Simulation summary

r2SCAN gives Zr2ZnN (space group R-3m) a reflectance at 450 nm of 47 %, a reflectance at 550 nm of 58 %, a reflectance at 633 nm of 57 % and a reflectance at 650 nm of 56 %. r2SCAN+rVV10 gives KCrP2Se7 (space group C2) a NN P–Se separation of 2.18 Å, a NN Cr–Se separation of 2.53 Å and a NN K–Se separation of 3.44 Å. r2SCAN predicts that Pd7InSb2As2 (space group I4/mmm) has a 4d-projected local density of states at the Fermi level per eV per palladium atom of 0.17, a 5s-projected local density of states at the Fermi level per eV per indium atom of 0.11, a 5p-projected local density of states at the Fermi level per eV per indium atom of 0.19, a 5s-projected local density of states at the Fermi level per eV per antimony atom of 0.070, a 5p-projected local density of states at the Fermi level per eV per antimony atom of 0.48 and a 4s-projected local density of states at the Fermi level per eV per arsenic atom of 0.016. r2SCAN+rVV10 gives AuGeTe (space group P21/c) a DOS at the Fermi level of 0.33 per eV per atom. r2SCAN predicts that Na2Pd(SeO4)2 (space group P-1) has a K/μ of 2.26, a P-wave velocity V_P of 3.64 km/s, a transverse speed of sound of 1.92 km/s, a mean sound velocity v_m of 2.14 km/s, a θ_Debye of 259 K and a minimal lattice thermal conductivity (k_min) of 0.69 W/(m K). r2SCAN gives Ce2CoGe (space group P21/m) an E_f of -0.56 eV/atom. r2SCAN predicts that Mg2In3Sn (space group Fmmm) has a zz component of the Sn electric-field-gradient tensor in its principal axis system of -3.19 ×10²¹ V/m² and an EFG asymmetry parameter η at the Sn site of 0.79. r2SCAN predicts that CrNiGe (space group P-62m) has a Bader partial charge averaged over Cr sites of 0.86 e, a Bader partial charge averaged over Ni sites of -0.32 e and a Bader partial charge averaged over Ge sites of -0.54 e. r2SCAN with spin–orbit coupling gives Ca14Zn4Al12O35 (space group F23) a magnitude of the valence-band spin splitting of 1 meV and a SOC-induced conduction-band spin splitting of 0.00 meV. r2SCAN gives ordered Hf0.5Ti0.5Pd2 (space group C2/m) a DOS(E_F) (with SOC) of 0.50 per eV per atom. r2SCAN gives CaYZn2 (space group P4/mmm) a DOS at the Fermi level of 0.48 per eV per atom. r2SCAN gives La5Cu2Au (space group I4/mcm) a Bader partial charge averaged over La sites of 0.93 e, a Bader partial charge averaged over Cu sites of -1.30 e and a Bader partial charge averaged over Au sites of -2.06 e.